Calculated properties

| Formula | Space group | System | Functional | Result | experiment |
|---|---|---|---|---|---|
| trigonal Ba3CaNb2O9 (barium calcium niobate) | No. 164 | - | r2SCAN | volumetric mass density 5.87 g/cc; ΔE vs. competing phases -58 meV per atom; cohesive energy 6.34 eV per atom | - |
| triclinic Ba8Ca8CrMo7F56 | No. 1 | - | r2SCAN+U | volumetric mass density 4.45 g/cc; ΔE vs. competing phases 28 meV per atom | - |
| Hf2Ta2C3 | C2/m | - | r2SCAN | volumetric mass density 13.49 g/cc; ΔE vs. competing phases 38 meV per atom; cohesive energy 8.24 eV per atom; density of states at the Fermi level 0.28 per eV per atom | - |
| monoclinic CuAlTeSe | No. 9 | - | r2SCAN+rVV10 | volumetric mass density 5.12 g/cc; ΔE vs. competing phases 15 meV per atom; cohesive energy 3.82 eV per atom | - |
| tetragonal BaPtSn3 | No. 107 | - | r2SCAN | volumetric mass density 8.41 g/cc; ΔE vs. competing phases -63 meV per atom; cohesive energy 4.20 eV per atom; density of states at the Fermi level 0.34 per eV per atom | - |
| SrZr2Rh3 | P4/mmm | - | r2SCAN | volumetric mass density 8.14 g/cc; cohesive energy 5.61 eV per atom; density of states at the Fermi level 0.489 per eV per atom | - |
| orthorhombic LuAsSe | No. 62 | - | r2SCAN | volumetric mass density 8.58 g/cc; ΔE vs. competing phases 10 meV per atom; cohesive energy 4.77 eV per atom; density of states at the Fermi level 0.01 per eV per atom | - |
| Pt2CuSn | I4/mmm | - | r2SCAN | volumetric mass density 15.33 g/cc; ΔE vs. competing phases 43 meV per atom; cohesive energy 4.99 eV per atom; density of states at the Fermi level 0.25 per eV per atom | - |
| triclinic SrMn23F48 | No. 1 | - | r2SCAN+U | volumetric mass density 3.99 g/cc; ΔE vs. competing phases 8 meV per atom | - |
| tetragonal Mg3Ir5B2 | No. 127 | - | r2SCAN | volumetric mass density 13.29 g/cc; ΔE vs. competing phases 12 meV per atom; cohesive energy 5.80 eV per atom; density of states at the Fermi level 0.29 per eV per atom | - |
| baddeleyite-type NbON | P21/c | - | r2SCAN | volumetric mass density 6.35 g/cc; ΔE vs. competing phases -68 meV per atom; cohesive energy 6.68 eV per atom | - |
| orthorhombic ZrB (zirconium monoboride) | No. 63 | - | r2SCAN | volumetric mass density 6.26 g/cc; ΔE vs. competing phases 68 meV per atom; cohesive energy 6.67 eV per atom; density of states at the Fermi level 0.57 per eV per atom | ZrB (cubic, Fm-3m): density 6.7 g/cm³ (theoretical density) |
| orthorhombic U3Fe2Si7 | No. 65 | - | r2SCAN | volumetric mass density 8.60 g/cc; ΔE vs. competing phases -3 meV per atom; cohesive energy 5.30 eV per atom; density of states at the Fermi level 0.40 per eV per atom | density 8.6 g/cm³ (X-ray density, X-ray diffraction) |
| orthorhombic Hf4TiN6 | No. 63 | - | r2SCAN | volumetric mass density 10.91 g/cc; ΔE vs. competing phases 112 meV per atom; cohesive energy 7.14 eV per atom; density of states at the Fermi level 0.10 per eV per atom | - |
| double perovskite Ba2CoWO6 | - | - | r2SCAN | volumetric mass density 7.66 g/cc; ΔE vs. competing phases -20 meV per atom; cohesive energy 6.00 eV per atom | - |
| triclinic GeMoO2 | No. 2 | spin-unpolarized | r2SCAN | volumetric mass density 6.75 g/cc; cohesive energy 5.17 eV per atom; density of states at the Fermi level 0.359 per eV per atom | - |